First-principles data

rev-vdW-DF2 run on CuSn2SbF8 [P4mm] finished: ΔH_f = -2.03 eV per atom
SevenNet-l3i5 (machine-learned potential) run on Y2S2Te [I41md] finished: ΔH_f = -1.51 eV per atom
PBE+D3(BJ) run on ordered RbGeBr1.5I1.5 [Cm] (remark: doubtful: it includes the strain energy of another functional's geometry) finished: ΔH_f = -1.20 eV per atom
PET-OMat-S (machine-learned potential) run on full-Heusler TaFe2Al [Fm-3m] finished: ΔH_f = -0.45 eV per atom
DFT-LDA run on nevskite (BiSe) [P-3m1] finished: ΔH_f = -0.27 eV per atom; vs experiment: formation enthalpy = -48.1 kJ/mol (298.15 K, direct synthesis calorimetry)
DFT-LDA run on Pb2SiC2 [R3m] finished: ΔH_f = 1.34 eV per atom
LAK run on Li2Cl3 [R-3c] (remark: doubtful: it includes the strain energy of another functional's geometry) finished: ΔH_f = -1.49 eV per atom
MACE-MPA-0 (machine-learned potential) run on ZnReTaMg [F-43m] finished: ΔH_f = 0.08 eV per atom
vdW-DF run on ReMoS4 [P-6m2] (remark: doubtful: it includes the strain energy of another functional's geometry) finished: ΔH_f = -0.77 eV per atom
DFT (PBEsol) run on normal spinel Ga2MnO4 (remark: doubtful: it includes the strain energy of another functional's geometry) finished: ΔH_f = -1.81 eV per atom
AM05 run on Sr2BiNbO6 [P4/mmm] (remark: doubtful: it includes the strain energy of another functional's geometry) finished: ΔH_f = -2.37 eV per atom
rSCAN run on ordered Cd0.5Mg0.5Se [P3m1] (remark: doubtful: it includes the strain energy of another functional's geometry) finished: ΔH_f = -1.11 eV per atom
DFT-LDA run on ordered Si0.75Ge0.25O2 [C2] (remark: doubtful: it includes the strain energy of another functional's geometry) finished: ΔH_f = -2.81 eV per atom
DFT (PBE) run on Hg4S3Se [Pm] finished: ΔH_f = -0.42 eV per atom
DFT (r2SCAN) run on tetragonal HfO2 (remark: doubtful: it includes the strain energy of another functional's geometry) finished: ΔH_f = -3.88 eV per atom; vs experiment: HfO2 (phase not stated): formation enthalpy = -1145 kJ/mol (298 K)
DFT-LDA run on PdPt2Ni9 [P4/mmm] finished: ΔH_f = -0.01 eV per atom
DFT (PBE) run on Al5NP4 [Imm2] finished: ΔH_f = -0.65 eV per atom
DFT (r2SCAN) run on SnTi2Ba3O9 [Pmm2] (remark: doubtful: it includes the strain energy of another functional's geometry) finished: ΔH_f = -3.10 eV per atom
PET-OMat-S (machine-learned potential) run on Cd3Mo [Pm-3m] finished: ΔH_f = 0.34 eV per atom
DFT (PBE) run on alpha-cristobalite-like CO2 finished: ΔH_f = -0.80 eV per atom
MACE-MPA-0 (machine-learned potential) run on Al2Ga4PAs5 [P3m1] finished: ΔH_f = -0.41 eV per atom
PET-OMAD-S+D3(BJ) (machine-learned potential) run on Sn3S5Se [P3m1] finished: ΔH_f = -0.55 eV per atom
DFT (r2SCAN) run on AlSnAsSe [P4/mmm] finished: ΔH_f = -0.23 eV per atom
DFT-LDA run on NiPtGeSi [P4mm] (remark: doubtful: it includes the strain energy of another functional's geometry) finished: ΔH_f = -0.41 eV per atom
DFT (PBE) run on AlCr2VO6 [R3] (remark: not the ground state) finished: ΔH_f = -2.24 eV per atom
DFT (PBEsol) run on InY3N4 [Pm-3m] finished: ΔH_f = -1.35 eV per atom
MACE-MPA-0 (machine-learned potential) run on Ga2La3Sr3O10 [Fmm2] finished: ΔH_f = -2.85 eV per atom
DFT (r2SCAN) run on Ti4Mo4C5 [Cm] finished: ΔH_f = -0.56 eV per atom
PET-OMat-S (machine-learned potential) run on TaSc [P-3m1] finished: ΔH_f = 0.23 eV per atom
DFT (PBEsol) run on inverse perovskite InSc3N finished: ΔH_f = -1.25 eV per atom
DFT (PBEsol) run on ReWS4 [P-6m2] (remark: doubtful: it includes the strain energy of another functional's geometry) finished: ΔH_f = -0.69 eV per atom
rSCAN run on Ni3Pt2Co3 [P4mm] (remark: doubtful: it includes the strain energy of another functional's geometry) finished: ΔH_f = -0.09 eV per atom